formula  space group  functional  result
tetragonal Mn2NiCo  P4/mmm  vdW-DF-cx  density of states N(E) averaged over approximately EF ± 0.4 eV 0.795 states/eV per atom; spin polarization around the Fermi energy 32.06 %; largest single-site spin moment (m_max) 3.277 μ_B
monoclinic ZnPdMgBa  Cm  HSE06  density of states N(E) averaged over approximately EF ± 0.4 eV 0.469 states/eV per atom
ZrSc2Fe3Pt6  C2/m  SCAN+rVV10  density of states N(E) averaged over approximately EF ± 0.4 eV 0.404 states/eV per atom; spin polarization around the Fermi energy -61.75 %; largest single-site spin moment (m_max) 2.869 μ_B
HfWN2  P-6m2  r²SCAN  density of states N(E) averaged over approximately EF ± 0.4 eV 0.396 states/eV per atom
cubic WPbO3  Pm-3m  r²SCAN  density of states N(E) averaged over approximately EF ± 0.4 eV 0.408 states/eV per atom; highest phonon frequency at q = 0 for the cell used in the calculation 680.6 cm-1
cubic Ga3AlPt4Ge4  P-43m  r2SCAN+SOC  density of states N(E) averaged over approximately EF ± 0.4 eV 0.339 states/eV per atom; mixing energy relative to PtGaGe and PtAlGe in the F-43m structure -0.560 meV/atom
tetragonal TaBaO3  P4/mmm  r2SCAN+D3(BJ)-ATM  density of states N(E) averaged over approximately EF ± 0.4 eV 0.235 states/eV per atom
B2 RuTi  -  AM05  density of states N(E) averaged over approximately EF ± 0.4 eV 0.290 states/eV per atom